* layered LiMoO2 (R-3m): r²SCAN+rVV10 volume 8.8 Å³/atom
* Al2Ga4O9 (P-3c1): r2SCAN volume 9.3 Å³/atom
* Sn2Bi2S5 (P-3m1): r²SCAN+rVV10 volume 25.3 Å³/atom
* Ti3PdZn2 (P4mm): PBEsol volume 15.1 Å³/atom